Computed values

DD-PBE0 on HSE06 geometries gives the B_Si–N_Si center in diamond cubic Si [Fd-3m] (charge -1, spin 1/2, about C3v symmetry, nucleus: Si with 4 Si at 2.36 to 2.39 Å, 8.16 Å from the atom with the most spin, mean of 6 alike) (remark: sensitive to the k-mesh) a Voronoi atomic spin population ρ of 0.002 electrons.